DFT results

ZnGeN2 (zinc germanium nitride) [I-42d, No. 122] by WC => mean electron effective mass 0.17 electron masses
Cu2ScCaSi2 [P-3m1, No. 164], lattice parameters set to CaScCu2Ga2 values by HSE12 => density of states within about 0.2 eV of the Fermi level 0.225 states/eV per atom
CaNa2Cl4 [Cmmm, No. 65] by GGA-PBEsol => transverse speed of sound in a polycrystal 2.200 km/s, elastic Debye temperature 245.5 K
Mo3NbW [R3m, No. 160] by r²SCAN => resistivity from phonons at 300 K (in the basal plane) 5.383 μΩ cm, resistivity from phonons at 300 K (along c) 4.789 μΩ cm, electron-phonon coupling constant λ 0.258, electrons' mean free path at 300 K 17.61 nm
LiKCsSb [R3m, No. 160] by HSE (remark: doubtful: two programs disagree under PBEsol) => lattice constant c 21.61 Å
MgSnSe2 [P63mc, No. 186] by LDA => formation energy -0.72 eV per atom
Ti3Cu2 [I4/mmm] by GGA-PBEsol (remark: doubtful) => resistivity from phonons at 300 K (in the basal plane) 83.77 μΩ cm, resistivity from phonons at 300 K (along c) 170.5 μΩ cm, electron-phonon coupling constant λ 1.731, electrons' mean free path at 300 K 1.182 nm
PdY2N2 [I4/mmm, No. 139] by WC => density of states within about 0.2 eV of the Fermi level 0.069 states/eV per atom